First-principles data

At the vdW-DF-cx level, NiCo₅HfGe₆ (space group Cmm2) (external pressure of 5 GPa) shows a computed bandgap energy of 0.00 eV. At the PET-MAD-S 1.6+D3(BJ) (machine-learned potential) level, ZrGeTe4 (space group Cmc21) (-3.6% uniaxial strain along [001]) shows a strain energy Es of 6.925 meV/atom and a uniaxial stress σ (positive in tension) of -2.108 GPa.